RPBE//rev-vdW-DF2 gives the reaction acac* + N2H4* → Hacac* + NH2NH* on Mo(321) (Hacac: acetylacetone (enol), acac: acetylacetonate) an E_act vs. separately adsorbed reactants of 1.31 eV.
optB88-vdW//rev-vdW-DF2 predicts that the reaction Ru(EtCp)2* + O* → Ru(cyclo[C(CHCH3)CHCHCHCH])(EtCp)* + OH* on Ru(10-11) (remark: the same calculation in rev-vdW-DF2 missed its lab check; a lower path, on which other bonds change too, may exist; the barrier may be too low, as DFT didn't follow the whole path) has an E_act vs. separately adsorbed reactants of 1.57 eV.